Calculated properties

We ran HSE06 on r²SCAN geometries on an O atom (bonded to 1 In and 2 Ga at 1.80 to 2.15 Å) in amorphous form of InGaZnO4 (quenched, defect-free, sample ID 6) (remark: such values missed their lab check; a learned potential made the glass) and found that its electric quadrupole coupling constant C_Q of the O-17 nucleus is 4.47 MHz.